Computed values

| Compound | Symmetry | Method | Remark | Incompressibility [GPa] |
|---|---|---|---|---|
| magnesium metavanadate | C2/m | r2SCAN | doubtful: this method may have relaxed the cell to another structure than the given one | 44 |
| U3PdPt2In3 | P-6 | MACE-MPA-0 (machine-learned potential) | - | 105 |
| InGaSe2 | P-1 | PBEsol | - | 23 |
| TaAu5 | Amm2 | r2SCAN | - | 168 |
| TlPtAsO6 | P312 | PBEsol | - | 146 |
| Ti4NiPt | P4/mmm | r2SCAN | - | 161 |
| La8GeSe4S3 | R-3m | HSE06 | - | 75 |
| Ba4AgZn | P4/mmm | HISS | - | 14 |
| Sc2InN | P6_3/mmc | PBEsol | - | 108 |
| PtAg2Cu3 | Pmmm | PBEsol | - | 164 |
| MoNi4 | C2/m | PBEsol | - | 226 |
| SrNi2Ge | R-3m | PET-OMat-S (machine-learned potential) | - | 69 |
| Ta2Nb | P-3m1 | PBEsol | - | 200 |
| hafnium(IV) selenide | C2/m | r2SCAN+D3(BJ) | - | 34 |
| Ir2O2F3 | C2/c | SevenNet-0 (machine-learned potential) | - | 102 |
| KHgS | C2/m | PET-OMAD-S (machine-learned potential) | - | 29 |